Relaxed structures from a DFT study of these cases:
- an O vacancy with Mg in place of Hf beside it near the interface of monoclinic HfO2(001) on amorphous SiO2
- an O vacancy near the interface of monoclinic HfO2(001) on amorphous SiO2

They can include metastable forms and reference structures, such as a clean host or a free molecule. Learned potentials proposed many of the starting structures, and made any amorphous part.

A periodic cell (Hf49MgO177Si39, charge +1, net moment 1 μB), relaxed in r2SCAN:
266
Lattice="11.4649 0 0 0.1224 11.5557 0 0 0 26.6217" pbc="T T T"
O 0.538 4.077 0.04
O 10.481 1.839 0.096
O 2.877 8.636 0.097
O 7.931 8.842 0.12
O 3.441 11.316 0.091
O 1.166 6.728 0.211
O 6.122 4.155 0.298
O 2.773 2.289 0.503
O 9.64 5.282 0.542
O 0.58 9.305 0.506
O 7.44 0.254 0.613
Hf 5.669 11.397 0.661
O 5.452 6.998 0.764
Hf 3.539 6.769 0.951
Hf 9.989 9.008 0.974
Hf 0.771 2.225 1.209
Hf 7.736 4.487 1.229
Hf 9.113 0.782 1.39
Hf 4.7 3.177 1.367
Hf 2.394 10.088 1.549
Hf 0.121 5.574 1.575
Hf 6.809 7.992 1.676
O 1.185 0.309 1.786
O 8.287 2.682 1.804
O 3.592 4.886 1.757
O 5.828 9.726 1.887
O 10.626 7.351 2.015
O 5.451 1.439 2.354
O 10.114 10.683 2.405
O 0.892 3.764 2.536
O 7.734 6.157 2.461
O 3.271 8.342 2.574
O 10.798 1.737 2.732
O 8.601 8.659 2.732
O 6.278 4.013 2.82
O 1.658 6.261 2.83
O 3.83 10.948 2.798
O 3.502 2.825 3.217
O 10.313 5.106 3.235
O 8.122 0.547 3.281
O 1.215 9.713 3.262
O 5.875 7.57 3.502
Hf 0.31 11.538 3.645
Hf 7.119 2.28 3.671
Hf 2.598 4.6 3.689
Hf 9.481 6.956 3.708
Hf 4.814 9.334 3.751
Hf 3.951 1.04 4.02
Hf 10.837 3.338 4.138
Hf 1.753 7.922 4.125
Hf 8.645 10.294 4.092
Hf 6.304 5.675 4.158
O 1.919 0.727 4.441
O 8.83 3.023 4.503
O 4.304 5.372 4.472
O 6.634 10.022 4.456
O 11.211 7.533 4.591
O 5.841 1.293 5.036
O 1.28 3.611 5.097
O 8.2 5.912 5.116
O 10.525 10.529 5.059
O 3.622 8.225 5.164
O 11.125 1.447 5.325
O 6.572 3.755 5.392
O 2.041 6.053 5.42
O 8.931 8.371 5.389
O 4.354 10.698 5.376
O 3.567 2.04 5.885
O 1.342 8.994 5.918
O 8.252 11.283 5.933
O 10.467 4.372 5.957
O 5.941 6.558 6.058
Hf 1.57 1.698 6.278
Hf 8.453 4.032 6.333
Hf 10.834 8.608 6.346
Hf 6.261 10.935 6.298
Hf 3.914 6.324 6.358
Hf 9.882 0.402 6.701
Hf 5.288 2.704 6.702
Hf 0.741 5.032 6.77
Hf 7.681 7.332 6.779
Hf 3.083 9.634 6.756
O 8.944 2.219 7.135
O 4.328 4.485 7.136
O 6.664 9.09 7.087
O 2.181 11.457 7.15
O 11.331 6.851 7.265
O 6.178 1.017 7.678
O 1.613 3.326 7.706
O 10.874 10.271 7.672
O 8.546 5.633 7.77
O 3.98 7.923 7.759
O 0.064 1.255 7.909
O 6.986 3.591 8.012
O 2.418 5.88 8.034
O 4.76 10.489 7.989
O 9.353 8.174 8.052
O 8.812 0.071 8.527
O 4.188 2.342 8.518
O 1.969 9.241 8.512
O 11.118 4.684 8.623
O 6.629 7.016 8.68
Hf 7.874 1.838 8.903
Hf 3.279 4.149 8.943
Hf 5.636 8.782 8.939
Hf 1.049 11.075 8.932
Hf 10.231 6.496 9.061
Hf 4.687 0.561 9.328
Hf 0.092 2.81 9.332
Hf 7.08 5.186 9.39
Hf 2.439 7.487 9.39
Hf 9.444 9.837 9.37
O 7.409 9.501 9.656
O 5.066 4.887 9.789
O 2.727 0.03 9.887
O 9.556 2.429 9.884
O 0.504 7.031 9.997
O 11.298 9.963 10.233
O 6.583 0.837 10.279
O 1.954 3.097 10.29
O 0.424 0.991 10.438
O 8.939 5.371 10.387
O 4.335 7.728 10.37
O 7.245 3.333 10.627
O 2.8 5.536 10.611
O 5.139 10.139 10.615
O 9.634 7.933 10.81
O 4.29 1.696 11.043
O 2.065 8.858 11.095
O 11.165 3.807 11.243
O 9.033 10.923 11.169
Hf 2.238 1.254 11.483
Hf 9.139 3.683 11.517
Hf 4.724 5.881 11.54
O 6.704 6.151 11.471
Hf 7.177 10.413 11.456
Hf 11.531 8.252 11.757
Mg 10.819 11.431 11.816
Hf 6.056 2.155 11.873
Hf 3.726 9.31 11.864
Hf 1.438 4.589 11.959
Hf 8.333 7.077 12.413
O 7.33 8.759 12.447
O 5.112 3.968 12.486
O 1.484 6.825 12.594
O 3.628 11.254 12.643
O 6.06 0.118 12.78
O 0.944 0.447 12.833
O 2.505 2.983 12.77
O 4.038 7.59 12.943
O 11.395 9.848 12.908
O 7.938 2.364 12.973
O 9.219 4.847 13.138
O 10.425 6.995 13.145
O 3.292 5.258 13.242
Si 3.885 3.479 13.53
Si 4.676 0.291 13.639
O 4.688 1.925 13.629
O 0.387 4.734 13.606
Si 2.75 6.769 13.592
O 9.587 0.772 13.685
Si 10.496 5.517 13.94
O 2.048 9.447 13.983
Si 0.96 10.842 13.993
Si 8.347 1.587 14.381
O 8.072 6.949 14.389
O 1.882 0.086 15.121
O 7.053 0.786 15.055
O 3.776 3.671 15.1
O 2.51 7.177 15.131
O 11.112 10.957 15.072
O 4.612 11.155 15.068
O 10.378 5.353 15.54
Si 1.995 8.691 15.455
O 9.303 8.964 15.527
O 8.492 2.451 15.792
Si 8.325 7.675 15.801
O 0.466 8.696 15.957
Si 10.643 9.708 16.018
Si 3.242 11.111 15.993
Si 7.085 1.756 16.413
O 6.898 8.069 16.418
O 2.951 9.559 16.422
O 5.888 2.832 16.483
Si 4.503 3.681 16.528
O 4.778 5.238 16.815
O 8.988 6.809 17.022
Si 10.238 5.791 17.092
O 3.425 0.446 17.286
O 0.124 6.557 17.548
O 10.42 10.261 17.499
O 3.434 3.074 17.564
O 4.636 7.779 17.599
O 7.122 0.927 17.788
Si 6.115 8.437 17.768
O 6.239 10.042 17.832
Si 4.215 6.251 17.944
O 2.629 6.104 18.104
O 10.031 4.628 18.23
Si 3.049 1.675 18.267
O 1.486 1.609 18.637
Si 7.018 11.148 18.719
Si 1.189 6.4 18.752
Si 10.099 10.579 19.043
O 6.664 7.831 19.188
O 8.488 10.683 19.225
O 4.976 5.803 19.294
O 10.716 0.392 19.447
O 3.976 1.587 19.567
O 1.294 7.755 19.602
Si 10.741 4.375 19.7
O 0.673 5.202 19.705
Si 0.401 1.451 19.835
O 11.084 2.84 20.005
O 10.722 9.404 19.967
O 6.022 11.361 19.968
Si 6.167 6.563 20.072
O 7.414 5.578 20.314
Si 0.713 8.932 20.512
O 1.815 10.132 20.461
Si 4.812 0.772 20.668
O 9.803 4.863 20.929
O 1.2 1.007 21.193
O 5.76 1.802 21.451
Si 8.331 5.051 21.54
O 5.505 6.922 21.521
Si 2.201 11.242 21.594
O 3.806 11.553 21.569
O 5.202 4.276 21.945
O 7.714 3.63 22.089
O 0.557 8.472 22.06
Si 6.205 3.061 22.328
Si 5.033 5.768 22.56
O 8.314 6.185 22.723
O 1.711 10.613 23.031
O 3.54 5.889 23.107
Si 0.75 9.328 23.417
O 6.027 2.509 23.855
O 5.995 5.829 23.863
Si 7.392 6.59 24.01
O 10.779 9.796 23.973
O 10.122 0.691 24.326
O 1.689 4.717 24.335
O 7.122 8.155 24.268
O 11.253 2.973 24.402
Si 3.206 5.194 24.541
O 8.275 10.408 24.504
O 3.513 1.423 24.571
O 1.344 8.392 24.595
O 10.683 5.481 24.759
Si 9.804 10.758 24.806
Si 4.788 2.436 24.87
O 4.105 3.889 24.91
Si 0.328 4.356 25.051
Si 11.087 1.605 25.196
O 8.12 6.004 25.346
Si 7.271 9.406 25.296
O 1.115 1.053 25.678
O 3.443 6.216 25.716
O 5.931 10.184 25.711
Si 9.671 6.195 25.788
Si 2.754 1.083 25.965
O 10.124 7.706 26.015
Si 1.379 8.208 26.192
O 5.205 1.826 26.341
O 9.966 10.764 26.43

A periodic cell (Hf49MgO177Si39, charge +1, net moment 1 μB), relaxed in r2SCAN:
266
Lattice="11.4649 0 0 0.1224 11.5557 0 0 0 26.6217" pbc="T T T"
O 10.504 1.841 0.11
O 0.534 4.082 0.055
O 2.9 8.639 0.095
O 7.953 8.841 0.111
O 3.461 11.325 0.087
O 1.186 6.733 0.209
O 6.184 4.162 0.301
O 2.801 2.302 0.506
O 9.652 5.312 0.516
O 0.608 9.317 0.51
O 7.466 0.262 0.627
Hf 5.694 11.409 0.691
O 5.482 7.014 0.76
Hf 3.572 6.782 0.962
Hf 10.018 9.018 0.978
Hf 0.801 2.236 1.216
Hf 7.789 4.493 1.244
Hf 9.144 0.784 1.403
Hf 4.753 3.193 1.372
Hf 2.433 10.1 1.547
Hf 0.155 5.585 1.578
Hf 6.851 7.99 1.677
O 1.219 0.316 1.778
O 8.338 2.69 1.819
O 3.644 4.898 1.757
O 5.889 9.731 1.898
O 10.664 7.36 2.01
O 5.503 1.455 2.361
O 10.161 10.692 2.415
O 0.944 3.778 2.541
O 7.779 6.169 2.467
O 3.323 8.36 2.574
O 10.844 1.751 2.738
O 8.645 8.672 2.728
O 6.326 4.025 2.826
O 1.709 6.277 2.82
O 3.893 10.97 2.772
O 3.567 2.849 3.223
O 10.349 5.114 3.225
O 8.166 0.557 3.287
O 1.274 9.732 3.272
O 5.921 7.583 3.502
Hf 0.244 0.002 3.648
Hf 7.18 2.299 3.683
Hf 2.659 4.62 3.689
Hf 9.533 6.974 3.71
Hf 4.874 9.353 3.747
Hf 4.011 1.057 4.019
Hf 10.899 3.355 4.144
Hf 1.812 7.935 4.129
Hf 8.706 10.306 4.099
Hf 6.359 5.692 4.167
O 1.978 0.766 4.417
O 8.896 3.03 4.517
O 4.362 5.393 4.474
O 6.697 10.028 4.466
O 11.268 7.551 4.583
O 5.903 1.314 5.038
O 1.347 3.631 5.096
O 8.264 5.931 5.116
O 10.592 10.544 5.067
O 3.688 8.244 5.165
O 11.187 1.466 5.321
O 6.643 3.781 5.391
O 2.105 6.075 5.42
O 8.996 8.396 5.38
O 4.417 10.723 5.358
O 3.634 2.052 5.89
O 1.41 8.993 5.926
O 8.322 11.322 5.926
O 10.541 4.4 5.952
O 6.006 6.593 6.058
Hf 1.635 1.729 6.269
Hf 8.527 4.057 6.337
Hf 10.901 8.633 6.345
Hf 6.328 10.966 6.295
Hf 3.978 6.353 6.369
Hf 9.956 0.417 6.705
Hf 5.356 2.737 6.704
Hf 3.163 9.648 6.749
Hf 0.82 5.054 6.774
Hf 7.751 7.362 6.777
O 4.403 4.519 7.127
O 6.779 9.141 7.112
O 2.223 11.458 7.086
O 9.045 2.252 7.165
O 11.405 6.872 7.257
O 6.264 1.05 7.677
O 1.693 3.352 7.702
O 10.945 10.287 7.678
O 8.628 5.662 7.76
O 4.071 7.951 7.769
O 0.142 1.291 7.9
O 7.069 3.62 7.999
O 2.501 5.916 8.05
O 9.421 8.191 8.043
O 4.838 10.516 7.955
O 8.878 0.082 8.521
O 4.294 2.405 8.518
O 2.072 9.275 8.522
O 11.182 4.701 8.618
O 6.724 7.056 8.669
Hf 7.965 1.858 8.901
Hf 1.147 11.105 8.884
Hf 3.362 4.193 8.957
Hf 10.321 6.531 9.039
Hf 5.74 8.833 8.957
Hf 4.747 0.592 9.303
Hf 0.186 2.846 9.341
Hf 7.143 5.228 9.365
Hf 2.597 7.548 9.434
Hf 9.474 9.846 9.395
O 2.786 0.154 9.756
O 5.155 4.934 9.787
O 7.478 9.51 9.757
O 9.642 2.418 9.96
O 0.625 7.052 9.977
O 11.411 9.967 10.239
O 6.654 0.841 10.29
O 2.019 3.18 10.281
O 0.521 0.999 10.408
O 9.019 5.399 10.362
O 4.506 7.738 10.374
O 7.345 3.354 10.575
O 2.913 5.575 10.643
O 5.213 10.225 10.574
O 9.784 7.89 10.778
O 4.356 1.687 11.022
O 2.221 8.833 11.145
O 9.114 10.909 11.117
O 11.241 3.866 11.254
Hf 2.3 1.202 11.527
Hf 9.215 3.789 11.509
O 6.812 6.159 11.476
Hf 4.814 5.953 11.559
Hf 7.228 10.479 11.61
Mg 10.875 11.517 11.572
Hf 0.231 8.211 11.684
Hf 6.153 2.216 11.764
Hf 1.544 4.597 11.965
Hf 3.912 9.499 11.959
O 5.125 3.955 12.406
Hf 8.46 7.067 12.407
O 7.599 8.787 12.46
O 3.173 11.222 12.488
O 1.575 6.797 12.566
O 2.569 2.95 12.783
O 11.266 9.961 12.765
O 0.652 0.609 12.912
O 7.581 0.616 12.884
O 4.093 7.626 12.978
O 9.403 4.963 13.104
O 5.602 10.66 13.134
O 7.651 2.969 13.222
O 10.565 7.109 13.216
O 3.378 5.255 13.315
O 4.808 1.765 13.46
Si 3.981 3.413 13.472
O 0.513 4.767 13.644
Si 2.825 6.783 13.598
Si 10.653 5.599 13.965
Si 0.772 10.937 14.009
Si 5.007 0.272 14.127
Si 7.688 1.634 14.125
O 1.775 9.524 14.05
O 8.048 6.862 14.363
O 10.782 10.731 14.854
O 6.366 0.845 15.065
O 3.988 3.458 15.055
O 2.442 7.24 15.1
O 1.458 0.147 15.292
O 4.176 11.335 15.275
Si 1.771 8.681 15.455
O 8.297 1.94 15.624
O 10.485 5.426 15.565
O 9.064 8.883 15.695
Si 8.164 7.522 15.812
O 0.238 8.549 15.937
Si 10.461 9.601 16.002
Si 2.824 11.16 16.15
O 6.699 7.867 16.383
Si 6.898 1.655 16.483
Si 4.505 3.676 16.546
O 2.618 9.578 16.501
O 5.963 2.935 16.702
O 4.616 5.263 16.745
O 8.802 6.609 17.014
Si 10.166 5.753 17.121
O 10.389 10.329 17.43
O 3 0.389 17.506
O 3.403 3.033 17.515
O 4.467 7.779 17.625
O 11.377 6.636 17.736
Si 5.993 8.331 17.746
O 7.013 0.783 17.788
O 6.236 9.924 17.82
Si 4.05 6.237 17.914
O 2.465 6.069 18.043
O 10.018 4.513 18.192
Si 2.933 1.746 18.367
O 1.41 1.915 18.833
Si 1.083 6.372 18.815
Si 6.974 11.015 18.754
Si 10.096 10.573 19
O 4.821 5.737 19.245
O 6.555 7.721 19.151
O 8.478 10.637 19.226
O 10.717 0.383 19.415
O 3.99 1.619 19.563
Si 10.659 4.336 19.709
O 0.624 5.107 19.713
O 1.304 7.683 19.709
Si 0.302 1.494 19.937
O 10.742 9.379 19.882
Si 6.035 6.463 20.032
O 5.951 11.277 19.968
O 10.873 2.809 20.165
O 7.271 5.467 20.27
Si 0.7 8.918 20.524
O 1.796 10.123 20.476
Si 4.793 0.761 20.664
O 9.716 4.962 20.861
O 1.11 0.977 21.259
O 5.792 1.762 21.427
Si 8.249 5.059 21.498
O 5.406 6.857 21.479
O 3.638 0.028 21.561
Si 2.164 11.234 21.615
O 5.179 4.225 21.975
O 7.707 3.624 22.089
O 0.491 8.498 22.073
Si 6.209 3.023 22.327
Si 5.001 5.728 22.57
O 8.234 6.232 22.637
O 3.516 5.85 23.127
O 1.715 10.594 23.054
Si 0.736 9.325 23.439
O 6.046 2.459 23.846
O 5.982 5.85 23.852
Si 7.378 6.623 23.975
O 10.777 9.803 24.004
O 10.131 0.699 24.337
O 7.104 8.183 24.254
O 11.222 2.989 24.416
O 1.725 4.639 24.374
O 8.278 10.425 24.514
O 3.536 1.429 24.578
Si 3.224 5.165 24.575
O 1.348 8.381 24.598
O 10.736 5.517 24.75
Si 9.804 10.773 24.826
Si 4.821 2.423 24.882
O 4.169 3.89 24.931
Si 0.335 4.355 25.065
Si 11.095 1.615 25.207
O 8.164 6.034 25.269
Si 7.273 9.418 25.303
O 1.135 1.079 25.671
O 3.456 6.206 25.731
O 5.941 10.199 25.731
Si 9.697 6.224 25.762
Si 2.772 1.095 25.971
O 10.153 7.732 26.009
Si 1.399 8.213 26.198
O 5.241 1.828 26.353
O 9.977 10.778 26.445

A periodic cell (Hf49MgO177Si39, charge +3, net moment 1 μB), relaxed in r2SCAN:
266
Lattice="11.4649 0 0 0.1224 11.5557 0 0 0 26.6217" pbc="T T T"
O 0.544 4.07 0.016
O 10.486 1.798 0.094
O 1.236 6.714 0.108
O 2.924 8.629 0.087
O 7.941 8.802 0.102
O 3.447 11.312 0.076
O 6.129 4.14 0.297
O 2.777 2.278 0.52
O 9.655 5.241 0.526
O 0.61 9.261 0.473
O 7.447 0.217 0.609
O 5.36 6.99 0.726
Hf 5.674 11.371 0.666
Hf 9.993 8.976 0.96
Hf 3.479 6.789 1.113
Hf 0.775 2.189 1.198
Hf 7.751 4.441 1.215
Hf 9.117 0.743 1.387
Hf 4.717 3.153 1.385
Hf 2.408 10.09 1.539
Hf 0.097 5.514 1.576
Hf 6.789 7.939 1.627
O 1.192 0.282 1.782
O 8.297 2.638 1.801
O 3.618 4.865 1.765
O 5.844 9.686 1.882
O 10.671 7.315 1.996
O 5.459 1.408 2.368
O 7.729 6.126 2.421
O 10.126 10.64 2.403
O 0.894 3.744 2.523
O 3.276 8.326 2.574
O 10.814 1.701 2.732
O 8.6 8.613 2.699
O 6.291 3.974 2.814
O 1.704 6.256 2.755
O 3.848 10.918 2.788
O 3.505 2.799 3.226
O 10.319 5.069 3.203
O 1.226 9.688 3.247
O 8.131 0.507 3.273
O 5.858 7.524 3.458
Hf 7.127 2.237 3.667
Hf 2.6 4.566 3.685
Hf 9.48 6.931 3.686
Hf 0.316 11.506 3.651
Hf 4.84 9.311 3.751
Hf 3.958 1.011 4.026
Hf 10.843 3.294 4.139
Hf 6.307 5.639 4.141
Hf 1.743 7.905 4.13
Hf 8.657 10.254 4.082
O 1.926 0.682 4.453
O 8.84 2.983 4.499
O 4.305 5.336 4.464
O 6.646 9.982 4.453
O 11.211 7.506 4.575
O 5.847 1.263 5.038
O 1.285 3.576 5.091
O 8.203 5.886 5.08
O 10.536 10.496 5.067
O 3.62 8.203 5.151
O 11.134 1.42 5.335
O 6.578 3.728 5.385
O 2.036 6.024 5.387
O 8.934 8.344 5.359
O 4.364 10.673 5.37
O 3.571 2.012 5.886
O 10.467 4.354 5.928
O 1.341 8.973 5.915
O 8.263 11.261 5.916
O 5.939 6.543 6.028
Hf 1.58 1.667 6.289
Hf 8.459 3.999 6.32
Hf 3.915 6.298 6.338
Hf 10.828 8.584 6.34
Hf 6.271 10.92 6.291
Hf 9.886 0.372 6.708
Hf 5.293 2.683 6.701
Hf 7.678 7.311 6.75
Hf 0.739 4.999 6.756
Hf 3.088 9.612 6.753
O 8.965 2.199 7.145
O 4.34 4.467 7.138
O 6.671 9.072 7.077
O 11.321 6.816 7.234
O 2.199 11.439 7.189
O 6.179 0.994 7.675
O 1.617 3.299 7.706
O 8.538 5.616 7.732
O 3.976 7.898 7.744
O 10.888 10.238 7.704
O 0.072 1.217 7.937
O 6.991 3.562 8.003
O 2.416 5.852 8.012
O 9.346 8.161 8.017
O 4.761 10.466 7.978
O 8.795 0.034 8.503
O 4.185 2.32 8.519
O 1.967 9.216 8.515
O 11.096 4.635 8.59
O 6.625 6.989 8.653
Hf 7.88 1.812 8.903
Hf 3.277 4.126 8.938
Hf 5.652 8.76 8.917
Hf 10.193 6.456 9.011
Hf 1.057 11.046 8.954
Hf 4.687 0.535 9.316
Hf 0.087 2.79 9.338
Hf 7.063 5.157 9.367
Hf 2.448 7.452 9.364
Hf 9.433 9.814 9.37
O 7.418 9.467 9.659
O 5.058 4.873 9.797
O 9.562 2.369 9.917
O 0.499 6.972 9.936
O 2.853 11.517 9.946
O 6.561 0.83 10.268
O 1.954 3.06 10.296
O 8.923 5.308 10.323
O 11.29 9.901 10.278
O 4.338 7.726 10.351
O 0.43 0.953 10.487
O 7.235 3.31 10.612
O 2.795 5.518 10.606
O 5.159 10.145 10.584
O 9.614 7.826 10.74
O 4.269 1.669 11.042
O 2.04 8.804 11.098
O 9.011 10.983 11.116
O 11.165 3.811 11.229
Hf 7.178 10.424 11.444
Hf 2.246 1.249 11.491
Hf 9.129 3.684 11.496
Hf 4.723 5.881 11.539
O 6.702 6.152 11.478
Hf 11.514 8.096 11.666
Hf 3.722 9.332 11.781
Mg 10.612 0.033 11.899
Hf 6.032 2.152 11.858
Hf 1.435 4.573 11.971
Hf 8.319 7.086 12.435
O 7.35 8.78 12.444
O 5.097 3.964 12.475
O 1.472 6.782 12.58
O 10.973 9.77 12.601
O 3.626 11.221 12.712
O 6.065 0.12 12.782
O 2.509 2.984 12.784
O 0.919 0.479 12.923
O 3.992 7.66 12.931
O 7.902 2.408 12.973
O 9.197 4.857 13.115
O 10.432 6.976 13.138
O 3.313 5.293 13.263
Si 3.891 3.48 13.544
O 9.594 0.966 13.627
O 4.69 1.923 13.629
O 0.365 4.704 13.606
Si 2.736 6.799 13.584
Si 4.7 0.289 13.668
Si 10.477 5.493 13.943
O 1.793 9.651 14.073
Si 1.134 11.181 14.277
Si 8.324 1.684 14.398
O 8.097 6.995 14.407
O 11.127 10.977 14.976
O 7.078 0.826 15.064
O 3.77 3.674 15.109
O 2.423 7.308 15.077
O 4.669 11.196 15.123
O 2.022 0.344 15.332
O 10.333 5.326 15.534
Si 1.903 8.792 15.492
O 9.297 9.058 15.5
O 8.482 2.523 15.807
Si 8.357 7.74 15.812
Si 10.614 9.809 16.032
O 0.426 8.794 16.119
Si 3.374 11.173 16.131
Si 7.087 1.793 16.436
O 2.943 9.629 16.407
O 5.88 2.851 16.481
Si 4.498 3.701 16.538
O 6.934 8.098 16.453
O 4.783 5.258 16.807
O 9.082 6.91 17.015
Si 10.268 5.816 17.08
O 10.336 10.496 17.442
O 3.587 0.431 17.456
O 0.208 6.514 17.466
O 3.438 3.076 17.569
O 4.658 7.803 17.598
O 7.13 0.961 17.799
Si 6.133 8.466 17.794
O 6.244 10.073 17.846
Si 4.246 6.272 17.95
O 2.667 6.109 18.121
O 10.03 4.694 18.248
Si 3.097 1.708 18.348
O 1.522 1.571 18.646
Si 1.218 6.438 18.724
Si 7.005 11.189 18.738
Si 10.075 10.677 19.031
O 6.664 7.872 19.225
O 5.014 5.817 19.291
O 8.471 10.736 19.264
O 10.698 0.467 19.489
O 1.314 7.836 19.505
O 3.981 1.727 19.679
Si 10.757 4.439 19.71
O 0.663 5.305 19.731
Si 0.42 1.497 19.844
O 10.737 9.452 19.857
O 11.154 2.912 19.976
O 5.985 11.422 19.959
Si 6.176 6.591 20.096
O 7.428 5.617 20.343
Si 0.719 8.989 20.435
O 1.808 10.199 20.429
Si 4.81 0.82 20.72
O 9.814 4.873 20.954
O 1.205 1.063 21.213
O 5.486 6.922 21.545
O 3.675 0.021 21.587
O 5.784 1.785 21.553
Si 8.344 5.07 21.557
Si 2.192 11.285 21.586
O 5.171 4.274 21.983
O 0.55 8.506 21.981
O 7.71 3.659 22.109
Si 6.212 3.086 22.369
Si 5.031 5.772 22.587
O 8.328 6.192 22.754
O 1.681 10.639 23.011
O 3.546 5.918 23.183
Si 0.748 9.332 23.355
O 6.048 2.593 23.92
O 5.992 5.822 23.891
Si 7.39 6.586 24.022
O 10.774 9.728 23.965
O 10.147 0.632 24.315
O 1.646 4.638 24.272
O 7.104 8.147 24.265
O 11.201 2.932 24.395
Si 3.132 5.135 24.53
O 1.401 8.406 24.525
O 8.276 10.392 24.503
O 3.527 1.478 24.58
O 10.666 5.454 24.733
Si 9.813 10.708 24.792
Si 4.807 2.47 24.914
O 4.096 3.933 25.009
Si 0.285 4.309 25.024
Si 11.085 1.561 25.191
Si 7.268 9.393 25.288
O 8.106 6.009 25.373
O 1.129 1.058 25.68
O 5.93 10.163 25.72
O 3.176 6.184 25.785
Si 9.668 6.165 25.777
Si 2.769 1.09 25.963
O 10.163 7.66 26.02
Si 1.449 8.246 26.115
O 5.211 1.817 26.368
O 9.981 10.715 26.42
